Compound	Space group	System	Theory	Remark	Result	experimental value
L12 Pt3In	Pm-3m	+0.8% uniaxial strain along [110]	DFT-LDA	-	density of states within about 0.2 eV of the Fermi level 0.735 states/eV per atom; mean Fermi velocity 4.022 10⁵ m/s; energy relative to the unstrained cell 0.730 meV/atom; uniaxial stress, positive in tension 1.770 GPa	-
Fe6Co	No. 166	under an applied pressure of 3 GPa	HSE	-	density of states within about 0.2 eV of the Fermi level 0.433 states/eV per atom; spin polarisation near the Fermi level -57.28 %; largest spin moment on one atom 2.995 μB	-
silver oxide (Ag2O)	No. 166	(0001) biaxial strain, ε_∥ = +3.6%, ε_⊥ = 0	SOGGA11	-	density of states within about 0.2 eV of the Fermi level 0.723 states/eV per atom; energy relative to the unstrained cell 11.54 meV/atom; mean in-plane stress, positive in tension 4.013 GPa	-
SrIrNiBiSb	No. 129	-	SG4	-	density of states within about 0.2 eV of the Fermi level 0.730 states/eV per atom	-
Ag2CuS2	No. 14	under an applied pressure of 4 GPa	r²SCAN	-	density of states within about 0.2 eV of the Fermi level 0.372 states/eV per atom	-
WPtSe2Te2	-	2D slab	r²SCAN	-	density of states within about 0.2 eV of the Fermi level 0.391 states/eV per atom	-
NbCo3Al2	No. 123	-	TM	-	density of states within about 0.2 eV of the Fermi level 0.498 states/eV per atom	-
CoNiAl5	R3m	-	r²SCAN	-	density of states within about 0.2 eV of the Fermi level 0.373 states/eV per atom; spin polarisation near the Fermi level -9.38 %; largest spin moment on one atom 0.992 μB	-
CaYAu2Sn2	No. 164	using the CaYCu2Sn2 cell parameters	r²SCAN	-	density of states within about 0.2 eV of the Fermi level 0.477 states/eV per atom	-
Ga2CuGeO5	No. 156	-	BEEF-vdW	doubtful: the cells may be in different spin or electronic states, so their differences needn't come from the stated change	density of states within about 0.2 eV of the Fermi level 0.391 states/eV per atom	-
LaPt2Zn2	No. 139	-	HSE	-	density of states within about 0.2 eV of the Fermi level 0.362 states/eV per atom	-
VNi3Se4	P-42m	+2% biaxial strain in the (001) plane	r²SCAN	-	density of states within about 0.2 eV of the Fermi level 1.039 states/eV per atom; energy relative to the unstrained cell 3.578 meV/atom; mean in-plane stress, positive in tension 1.456 GPa	-
LaAu6Si2	P4/mmm	+1.6% biaxial strain in the (001) plane, other dimensions held	HSE	-	density of states within about 0.2 eV of the Fermi level 0.336 states/eV per atom; energy relative to the unstrained cell 6.714 meV/atom; mean in-plane stress, positive in tension 3.414 GPa	-
VRuMn2	P4/mmm	-	r2SCAN+SOC	not the ground state; doubtful	density of states within about 0.2 eV of the Fermi level 1.052 states/eV per atom; largest spin moment on one atom 2.597 μB; largest orbital moment on one atom, in size 0.021 μB	-
corundum-type V2O3	R-3c	-	r2SCAN-L	-	density of states within about 0.2 eV of the Fermi level 0.675 states/eV per atom; spin polarisation near the Fermi level 99.91 %; largest spin moment on one atom 1.882 μB	ordered moment 1.2 μB (for V)
scandium phosphide (ScP)	No. 187	-	rSCAN	-	density of states within about 0.2 eV of the Fermi level 0.104 states/eV per atom	-
CoNiSn2	No. 11	-	GGA-PBEsol	-	density of states within about 0.2 eV of the Fermi level 0.642 states/eV per atom; shear modulus (Hill average) 27.55 GPa; Young's modulus (Hill average) 77.19 GPa; Poisson's ratio (Hill average) 0.401; longitudinal speed of sound in a polycrystal 4.251 km/s; transverse speed of sound in a polycrystal 1.728 km/s	-
LaZnGa	Ima2	-	DFT-LDA	-	density of states within about 0.2 eV of the Fermi level 0.516 states/eV per atom	-
MgAu2CoC	No. 123	-	DFT-LDA	-	density of states within about 0.2 eV of the Fermi level 0.644 states/eV per atom; largest spin moment on one atom 0.000 μB	-
Sc5CN4	I4/m	-	r²SCAN	-	density of states within about 0.2 eV of the Fermi level 0.287 states/eV per atom	-
Ni6Ga2In	No. 12	-	r²SCAN	-	density of states within about 0.2 eV of the Fermi level 0.794 states/eV per atom	-
Pd3Sn	No. 225	using the Ni3Sn cell parameters	r²SCAN	-	density of states within about 0.2 eV of the Fermi level 0.303 states/eV per atom; mean Fermi velocity 10.88 10⁵ m/s	-
vanadium monoselenide (VSe)	No. 194	-	r²SCAN	not the ground state	density of states within about 0.2 eV of the Fermi level 0.089 states/eV per atom; spin polarisation near the Fermi level 35.99 %; largest spin moment on one atom 2.716 μB	-
Ti5RuFe4	No. 123	+0.8% uniaxial deformation along [110]	GGA-PBEsol	-	density of states within about 0.2 eV of the Fermi level 0.337 states/eV per atom; energy relative to the unstrained cell 0.516 meV/atom; uniaxial stress, positive in tension 1.922 GPa	-